DFT results

Ca2GaSn in P4/mmm by DFT (LDA) → cell volume per atom 24.7 A^3/atom